{"compound": "InGaZnO4 (amorphous)", "system": "H atom (of a hydroxyl; nearest O at 0.977 and 1.94 Å; its O has Zn at 2.03 Å (which has 4 O), In at 2.19 Å (5 O), Zn at 2.42 Å (5 O)) at interstitial H (charge +1; as a hydroxyl; nearest metals Ga at 2.3 Å, Zn at 2.5 Å, Zn at 2.5 Å, In at 2.6 Å and Zn at 2.7 Å)", "method": "LAK on r²SCAN geometries", "remark": "such values missed their lab check, which had only other elements; a learned potential made the glass", "²H QCC (C_Q) [MHz]": 0.254, "electric field gradient asymmetry parameter": 0.06}